First-principles data

Compound, Symmetry, Theory, Mean specific surface energy of the Wulff polyhedron [J/m²], Proportion of the equilibrium particle surface occupied by the dominant facet type [%], Wulff shape flatness, Elongation of the Wulff shape, Sphericity of the Wulff shape, Energy of formation of a 5 nm nanocrystal [eV atom⁻¹]
BaCu2O4, I41/a, r2SCAN+U, 0.88, 38, 1.49, 1, 0.91, -1.282